Simulation summary

Ni8RhS8 (space group Fm-3m) by DFT (r2SCAN) -> absorption of a small sphere in water (400 to 700 nm) 21 μm²/μm³, absorption of a small sphere in water (700 to 1350 nm) 7.2 μm²/μm³
CsTlPdCl4 (space group Pmmm, #47) by r2SCAN+rVV10 -> mean Bader basin volume (Cs) 36.1 Å³, mean Bader basin volume (Tl) 30.8 Å³, mean Bader basin volume (Pd) 22.1 Å³, mean Bader basin volume (Cl) 30.1 Å³